{"compound": "monoclinic TaNbV2O10", "space_group": "No. 6", "system": "(100) plane strained biaxially by +1.2%", "method": "DFT-r2SCAN", "relative permittivity εr (electronic contribution, averaged over directions)": 5.159, "n_avg (long-wavelength limit, mean over directions)": 2.271}
{"compound": "skutterudite iron triantimonide", "system": "uniaxial strain ε = -0.8% along [111]", "method": "DFT-PBE", "mean atomic volume [A^3/atom]": 24.1}
{"compound": "SnGePCl", "system": "2D sheet", "method": "LAK", "calculated lowest direct bandgap [eV]": 1.796}
{"compound": "trigonal SrHg2SnO5", "space_group": "No. 156", "method": "PBE+D3(BJ)", "E_form [eV atom⁻¹]": -1.03}